First-principles data

## NaLiMnI<sub>3</sub>Br (space group P1)
r2SCAN+rVV10 results
directionally averaged hole effective mass (harmonic mean): 1.359 m₀
maximum local spin moment: 4.477 Bohr magnetons

## In<sub>2</sub>Ga<sub>4</sub>Te<sub>3</sub>S<sub>3</sub> (space group Cm), freestanding sheet, layer count 1
rVV10 results
directionally averaged hole effective mass (harmonic mean): 0.260 m₀

## Cs<sub>2</sub>LiIrBr<sub>6</sub> (space group P-3m1)
GGA-PBEsol results
remark: doubtful
directionally averaged hole effective mass (harmonic mean): 2.103 m₀

## Y<sub>2</sub>LuScO<sub>6</sub> (space group P2<sub>1</sub>/c)
r²SCAN results
remark: doubtful
directionally averaged hole effective mass (harmonic mean): 1.282 m₀

## SrSn<sub>2</sub>O<sub>3</sub> (space group Cmcm)
r²SCAN results
directionally averaged hole effective mass (harmonic mean): 0.257 m₀

## RbHgTlCl6 (space group P312)
r²SCAN results
remark: doubtful
directionally averaged hole effective mass (harmonic mean): 4.056 m₀

## α-ZrI<sub>2</sub>, freestanding sheet, 2 ML
r2SCAN+D3(BJ) results
directionally averaged hole effective mass (harmonic mean): 0.968 m₀

## RaBe2P2 (space group I4/mmm)
r²SCAN results
directionally averaged hole effective mass (harmonic mean): 0.265 m₀

## CsTaCl<sub>6</sub> (space group C2/m)
r²SCAN results
remark: doubtful
directionally averaged hole effective mass (harmonic mean): 3.395 m₀

## SrO<sub>4</sub>Cl<sub>2</sub> (space group Ccce)
rev-vdW-DF2 results
remark: doubtful
directionally averaged hole effective mass (harmonic mean): 2.516 m₀

## NbS<sub>2</sub>H (space group R3m)
mTASK results
directionally averaged hole effective mass (harmonic mean): 0.800 m₀

## Ga2V2O7 (space group C2/m)
MGGAC results
directionally averaged hole effective mass (harmonic mean): 1.396 m₀
maximum local spin moment: 1.055 Bohr magnetons

## CaMg<sub>3</sub>Nb<sub>2</sub>N<sub>6</sub> (space group P1)
TPSS results
directionally averaged hole effective mass (harmonic mean): 0.648 m₀
enthalpy of mixing ΔH<sub>mix</sub> from the C2/c end members Ca<sub>2</sub>NbN<sub>3</sub> and Mg<sub>2</sub>NbN<sub>3</sub>: 32.43 meV/atom

## Ge2SnClF7 (space group Cm)
r2SCAN+rVV10 results
remark: doubtful
directionally averaged hole effective mass (harmonic mean): 3.018 m₀

## InGa<sub>4</sub>AlSb<sub>6</sub> (space group Cm)
r2SCAN+D4 results
directionally averaged hole effective mass (harmonic mean): 0.106 m₀

## ordered Ga<sub>0.2</sub>Al<sub>0.8</sub>P<sub>0.4</sub>As<sub>0.6</sub> (space group I-4m2)
GAM results
directionally averaged hole effective mass (harmonic mean): 0.301 m₀

## SrPb<sub>3</sub>Zr<sub>4</sub>Se<sub>12</sub> (space group Pm)
r²SCAN results
directionally averaged hole effective mass (harmonic mean): 0.654 m₀

## Cs2MgBr2Cl2 (space group I4/mmm)
GGA-PBEsol results
directionally averaged hole effective mass (harmonic mean): 1.760 m₀
G<sub>VRH</sub>: 8.38 GPa
aggregate Young's modulus Y (VRH): 21.93 GPa
stiffness matrix element C11: 37.57 GPa
stiffness matrix element C12: 14.92 GPa
stiffness matrix element C13: 8.99 GPa

## CoRhTe<sub>2</sub>Br<sub>2</sub> (space group Pm)
HISS results
directionally averaged hole effective mass (harmonic mean): 0.810 m₀

## Al<sub>4</sub>Ga<sub>2</sub>PN<sub>5</sub> (space group C2)
r²SCAN results
directionally averaged hole effective mass (harmonic mean): 0.476 m₀

## RaBiSbO<sub>6</sub> (space group C2)
r²SCAN results
remark: doubtful
directionally averaged hole effective mass (harmonic mean): 2.528 m₀

## 1T-PtS2 (space group P-3m1)
HSE06+D3 results
directionally averaged hole effective mass (harmonic mean): 1.183 m₀

## K<sub>2</sub>AgAuC<sub>4</sub> (space group Pmmm)
r²SCAN results
remark: doubtful
directionally averaged hole effective mass (harmonic mean): 0.672 m₀

## BaPbCl4 (space group P4/mmm)
rSCAN results
directionally averaged hole effective mass (harmonic mean): 1.513 m₀

## CsRbCdPb (space group Ama2)
GGA-PBEsol results
remark: doubtful
directionally averaged hole effective mass (harmonic mean): 1.180 m₀

## ordered K<sub>1.5</sub>Rb<sub>0.5</sub>Al<sub>2</sub>As<sub>2</sub>O (space group P1)
GGA-PBEsol results
remark: doubtful
directionally averaged hole effective mass (harmonic mean): 0.422 m₀

## ordered GaAlTe<sub>1.5</sub>Se<sub>1.5</sub> (space group P1)
HSE06 results
directionally averaged hole effective mass (harmonic mean): 0.566 m₀
enthalpy of mixing ΔH<sub>mix</sub> from the Cc end members GaAlTe<sub>3</sub> and GaAlSe<sub>3</sub>: 30.59 meV/atom

## YSI (space group Pmmn)
r2SCAN+D3(BJ) results
remark: doubtful
directionally averaged hole effective mass (harmonic mean): 1.007 m₀

## ordered Ca<sub>2</sub>Mg<sub>0.5</sub>Cd<sub>0.5</sub>PAs (space group Cm)
GGA-PBEsol results
directionally averaged hole effective mass (harmonic mean): 0.540 m₀
G<sub>VRH</sub>: 31.71 GPa
aggregate Young's modulus Y (VRH): 78.70 GPa
ω<sub>max</sub>(Γ) of the simulation cell: 350.2 cm-1
enthalpy of mixing ΔH<sub>mix</sub> from the Cmc21 end members Ca<sub>2</sub>MgPAs and Ca<sub>2</sub>CdPAs: 0.251 meV/atom
isotropic Poisson ratio (VRH): 0.241

## RbCdInCl<sub>6</sub> (space group P312)
LDA results
remark: doubtful
directionally averaged hole effective mass (harmonic mean): 6.437 m₀

## ordered Sn<sub>0.125</sub>Ge<sub>0.25</sub>Si<sub>0.625</sub> (space group I-42m)
TASK results
directionally averaged hole effective mass (harmonic mean): 0.166 m₀
median of the optical transition energies: 4.435 eV

## bismuthinite (Bi<sub>2</sub>S<sub>3</sub>) (space group Pnma)
rev-vdW-DF2 results
directionally averaged hole effective mass (harmonic mean): 1.634 m₀